Hf0.6La0.4O1.31N0.33/GaN interface
functional: dielectric-dependent PBE0
remark: a learned potential made the glass
computed insulator gap: 4.414 eV

HfxSi1−xO2 (x = 0.8)/InGaAs2 interface
functional: dielectric-dependent PBE0
remark: a learned potential made the glass; this method failed its lab check
computed insulator gap: 6.599 eV

amorphous B1O0.91N0.39 on InAs
functional: dielectric-dependent PBE0
remark: a learned potential made the glass; this method failed its lab check
computed insulator gap: 8.107 eV

Dy0.9Hf0.1O1.55/GaP interface
functional: dielectric-dependent PBE0
remark: a learned potential made the glass; this method failed its lab check; 4f levels left out
computed insulator gap: 5.530 eV

Hf0.9B0.1O1.42N0.35/Si interface
functional: dielectric-dependent PBE0
remark: a learned potential made the glass; this method failed its lab check
computed insulator gap: 4.796 eV

Al0.6Si0.4O1.7/InGaP2 interface
functional: dielectric-dependent PBE0
remark: a learned potential made the glass; this method failed its lab check
computed insulator gap: 8.140 eV

amorphous Ti0.7Hf0.3O2 on Si
functional: dielectric-dependent PBE0
remark: a learned potential made the glass; this method failed its lab check
computed insulator gap: 4.917 eV

amorphous Al0.7Nb0.3O1.8 on GaN
functional: dielectric-dependent PBE0
remark: a learned potential made the glass
computed insulator gap: 5.992 eV

TaO2.14N0.24/Ga2AsSb interface
functional: dielectric-dependent PBE0
remark: a learned potential made the glass; this method failed its lab check
computed insulator gap: 4.782 eV

SixGe1−xO2 (x = 0.9)/Si interface
functional: dielectric-dependent PBE0
remark: a learned potential made the glass; this method failed its lab check
computed insulator gap: 9.244 eV

Al0.7Nb0.3O1.8/Ga2AsSb interface
functional: dielectric-dependent PBE0
remark: a learned potential made the glass; this method failed its lab check
computed insulator gap: 5.993 eV

amorphous Al0.9B0.1O0.6N0.6 on GaN
functional: dielectric-dependent PBE0
remark: a learned potential made the glass
computed insulator gap: 4.980 eV